Compound; System; Theory; Remark; Isotropic ²⁹Si hyperfine coupling a [MHz]; Axial ²⁹Si hyperfine coupling b (A∥ = a + 2b) [MHz]
Si; point defect Hfᵢ, charge +1, spin 3/2, about Td symmetry, nucleus: Si with 4 Si at 2.35 to 2.36 Å, 5.96 Å from the atom with the most spin, mean of 12 alike; PBEsol on HSE06 geometries; the isotropic part lacks core polarization; -4.97; -0.32